formula; system; theory; remark; surface stress component parallel to the 5.08 Å lattice vector (positive = tensile) [N/m]; tension-positive surface stress at right angles to the cell's 5.08 Å side [N/m]; magnitude of the surface shear stress along the 5.08 Å cell edge [N/m]
free-standing (110) slab of polar orthorhombic (Pca21) ZrO2 with 8 cation layers; polar axis c, 1×2 cell, bare; r2SCAN+rVV10; not checked against measurements; -2.31; 0.76; 0.00